[rMS-RPBEl] TiNiCo2 (space group P4/mmm, no. 123), 7.5 GPa: mean atomic volume = 11.2 Å3/atom
[LDA] hafnium germanate (HfGeO4) (space group Cmmm, no. 65): reciprocal of the direction-averaged inverse hole effective mass = 1.652 mₑ
[rev-vdW-DF2] C2HgN2O2 (space group Cmce, no. 64), 3 GPa: mean atomic volume = 13.3 Å3/atom
[BEEF-vdW] Fe6TlSn (space group P4/mmm, no. 123), AFM, alternating (100) planes: near-Fermi-level density of states (DOS, window half-width ≈ 0.2 eV) = 1.218 states/eV per atom, spin polarisation near the Fermi level = 0.00 %, maximum site-projected spin moment = 2.591 μ_B
[r2SCAN] Cu3ZnAl2 (space group Imma, no. 74), -2.4% biaxial strain parallel to (001) (remark: doubtful): strain energy = 14.71 meV atom⁻¹
[PET-OMat-S (machine-learned potential)] FeRh4AgGa2 (space group P4/mmm, no. 123): bulk elastic modulus = 178 GPa
[HSE06] ZnSnBi2 (space group Pmmn): near-Fermi-level density of states (DOS, window half-width ≈ 0.2 eV) = 0.382 states/eV per atom
[r2SCAN+rVV10] ordered Sn0.5Si1.5O3 (space group R3, no. 146), R3-ordered, unlike-pair fraction 50%: E − E(R3 order, 46% unlike pairs) = -227.5 meV atom⁻¹